At the PBEsol level, CGa2V6 (Immm, No. 71) shows a ΔEf of -0.32 eV per atom.
At the HSE06 level, Ir2PdY3 (P4/mmm, No. 123) shows a ΔEf of -0.98 eV per atom.
According to r2SCAN+D3(BJ), CdGa2Se2Te2 (C2, No. 5) has a ΔEf of -0.58 eV per atom.
At the HSE06 level, NbPt2Al3 (P4/mmm) (remark: doubtful: it includes the strain energy of another functional's geometry) shows a ΔEf of -0.88 eV per atom.